{"formula": "wurtzite aluminum nitride", "sg": "P6₃mc, no. 186", "case": "complex of a substitutional Li impurity at the Al site and H at an interstitial site (Li_Al–Hᵢ), charge 0, spin 1/2, about Cs symmetry, nucleus: N with 4 Al at 1.88 to 1.90 Å, 2.9 Å from the atom with the most spin, mean of 2 alike", "xc": "PBEsol on HSE06 geometries", "isotropic ¹⁴N hyperfine coupling a [MHz]": 1.58, "axial ¹⁴N hyperfine coupling b (A∥ = a + 2b) [MHz]": 2.98, "quadrupole coupling eQVzz/h of ¹⁴N [MHz]": 0.22, "net spin on the atom (in its Voronoi cell) [electrons]": 0.055}
{"formula": "BN", "sg": "F-43m", "case": "Mg on B's site next to a vacancy of N, charge +1, spin 1/2, about C3v symmetry, nucleus: N with 4 B at 1.49 to 1.61 Å, 1.49 Å from the atom with the most spin, mean of 6 alike", "xc": "r2SCAN on HSE06 geometries", "remark": "in a test radical the isotropic part was over 25% off the all-electron value", "isotropic ¹⁴N hyperfine coupling a [MHz]": 1.93, "axial ¹⁴N hyperfine coupling b (A∥ = a + 2b) [MHz]": 1.36}
{"formula": "wurtzite gallium nitride", "sg": "P6₃mc, no. 186", "case": "substitutional Re impurity at the Ga site (Re_Ga), charge +3, spin 1/2, about Cs symmetry, nucleus: N with 1 Re at 1.86 Å and 3 Ga at 2.06 to 2.14 Å, 1.86 Å from the atom with the most spin", "xc": "r2SCAN on HSE06 geometries", "remark": "in a test radical the isotropic part was over 25% off the all-electron value", "isotropic ¹⁴N hyperfine coupling a [MHz]": 0.60, "axial ¹⁴N hyperfine coupling b (A∥ = a + 2b) [MHz]": 2.67}
{"formula": "alpha-quartz GeO2", "sg": "P3121", "case": "Al on Ge's site next to N on O's site, charge +1, spin 1/2, about C1 symmetry, nucleus: N with 1 O at 1.33 Å, 1 Ge at 1.92 Å and 1 Al at 1.94 Å, part of the defect and with the most spin", "xc": "r2SCAN on HSE06 geometries", "remark": "in a test radical the isotropic part was over 25% off the all-electron value", "isotropic ¹⁴N hyperfine coupling a [MHz]": 56.9, "axial ¹⁴N hyperfine coupling b (A∥ = a + 2b) [MHz]": 35.6}